When the aqueous cleavage of the Si-O bond of Si(OSiH3)(OH)2-OSiH3 (a cluster model of SiO2) by NH2O⁻ (3 further explicit waters, etchant at 1 mol/L, associative path) is calculated with r2SCAN-D4/SMD//B3LYP-D4 (remark: this method missed its lab check), the ΔG‡ at 25 °C (maximum rise in G from the reactants or any prior minimum) is 62.1 kJ mol⁻¹ and the log₁₀(k_TST/s⁻¹) per bond (25 °C, [etchant] = 1 M) is 1.9.